{"compound": "clean Mo(110) surface", "system": "surface Mo atom (bonded to 10 Mo, and to Se of the adsorbate; level with the adsorbate-free surface's top heavy atom; one of 3 alike) beside reacted H2Se (split into Se (on Mo) and 2 × H (on Mo)), coverage 0.89 × 10¹⁴ cm⁻²", "method": "RPBE ΔSCF on r2SCAN+rVV10 geometries", "remark": "its lab check passed, but had no case like this; other products may be lower", "binding energy E_b of the molybdenum 3d5/2 level with respect to the Fermi energy after calibration to one experimental line [eV]": 227.75, "binding energy offset of the molybdenum 3d5/2 photoemission peak from the substrate's own peak [eV]": -0.14}